Simulation summary

Within HSE06+D3(BJ), the CuP2 (001) surface in P21/c (13.7 Å thick) is found to have an ionization energy of 5.62 eV.
Within HISS, a (001)-oriented film of RbSe2Ti (thickness ≈ 8 Å, indices referred to the ordered cell, Te substituted for the outermost Se) is found to have an ionization energy of 5.87 eV.